## gas-phase insertion TaH3Cp2 + SiH2 → TaH2(SiH3)Cp2
ωB97X-D3(BJ) results
d(Ta-H) for the reacting bond of reactant 1: 1.77 angstrom
Mayer bond order of the first reactant's reacting tantalum–hydrogen bond: 0.92
Hirshfeld charge q_Ta in reactant 1: 0.25 e